r²SCAN predicts that La3Au5Si2 (Cm) has a mass density of 10.34 g/cm^3, a decomposition energy (negative if stable) of 45 meV per atom, a crystal binding energy relative to isolated atoms of 4.65 eV per atom and an electronic DOS g(EF) of 0.45 per eV per atom. r2SCAN+rVV10 gives Y2ScNi2Bi5 (P-4m2) a mass density of 9.36 g/cm^3, a decomposition energy (negative if stable) of 26 meV per atom, a crystal binding energy relative to isolated atoms of 4.19 eV per atom and an electronic DOS g(EF) of 0.35 per eV per atom.